First-principles data

Within r²SCAN, SnCdO2 (space group P21/m) is found to have a lattice constant a of 5.109 Å, a unit-cell edge length b of 3.522 Å, a c of 7.778 Å, a mass density of 6.362 g/cm3, a mean nearest-neighbour (NN) spacing of 2.121 Å and a conventional unit-cell parameter β of 101.1 deg.